CaNb(BO3)2 (space group R-3) | hybrid DFT (HSE06) | calculated minimum direct band gap: 2.17 eV